Computed values

When Nb2YbNa2O7 (Imm2) is calculated with r2SCAN meta-GGA, the mean atomic volume is 13.1 Å^3/atom.

We ran r2SCAN meta-GGA on CrW4V3 (P4/mmm) and found that its average atomic basin volume of vanadium from Bader analysis is 10.0 Å3, its average atomic basin volume of tungsten from Bader analysis is 18.2 Å3 and its average atomic basin volume of chromium from Bader analysis is 11.0 Å3.

We ran r2SCAN+U on FeMnLaCaO6 (Pc) and found that its average atomic basin volume of calcium from Bader analysis is 11.5 Å3, its average atomic basin volume of lanthanum from Bader analysis is 16.9 Å3, its average atomic basin volume of manganese from Bader analysis is 6.6 Å3, its average atomic basin volume of iron from Bader analysis is 7.1 Å3 and its average atomic basin volume of oxygen from Bader analysis is 11.8 Å3.

We ran r2SCAN meta-GGA on Ag3Pt (Pm-3m) and found that its principal EFG component V_zz at the Pt site is 0.00 ×10²¹ V/m², its principal EFG component V_zz at the Ag site is 5.19 ×10²¹ V/m² and its silver electric field gradient (EFG) asymmetry parameter is 0.00.

We ran r2SCAN meta-GGA on Sn3Mn (Cmce) and found that its N(E_F) with SOC is 0.48 per eV per atom.

We ran r2SCAN meta-GGA on Ni6MoTi (Pmm2) and found that its average Ti Bader charge is 1.47 e, its average Mo Bader charge is 0.76 e and its average Ni Bader charge is -0.37 e.

We ran r2SCAN+rVV10 on C2H6SeSCl2 (P21) and found that its average atomic basin volume of carbon from Bader analysis is 10.6 Å3, its average atomic basin volume of hydrogen from Bader analysis is 5.9 Å3, its average atomic basin volume of selenium from Bader analysis is 25.0 Å3, its average atomic basin volume of sulfur from Bader analysis is 19.7 Å3 and its average atomic basin volume of chlorine from Bader analysis is 31.9 Å3.

When Nb8LiO14 (Pbam) is calculated with r2SCAN meta-GGA, the mean atomic volume is 12.2 Å^3/atom.

We ran r2SCAN meta-GGA on Ga3Nb2Ge (C2/m) and found that its per-atom electron population of the occupied Ge(4s) states is 1.2, its mean energy of the filled germanium 4s states measured from the Fermi level is -9.28 eV, its per-atom electron population of the occupied Ge(4p) states is 2.7 and its mean energy of the filled germanium 4p states measured from the Fermi level is -3.57 eV.

We ran r2SCAN meta-GGA on ZnLa (Pnma) and found that its CIE 1976 lightness is 85, its CIELAB a* is -2, its CIELAB b* is 2 and its C*_ab is 3.

We ran r2SCAN meta-GGA on AlPd4Mg2La (R-3m) and found that its absorptive part ε_2 of the interband dielectric function averaged from 800 to 2500 nm is 50.

When Ir3Rh3Np2 (Pmmm) is calculated with r2SCAN meta-GGA, the Drude plasma energy ħΩ_p is 4.99 eV, the root-mean-square Fermi velocity is 4.15 ×10⁵ m/s, the λ × ρ_0 is 8.94 ×10⁻¹⁶ Ω m², the smallest principal plasma frequency is 4.10 eV, the ħω_p (max) is 5.51 eV and the resistivity scaling figure of merit ρλ for the best axis is 7.32 ×10⁻¹⁶ Ω m².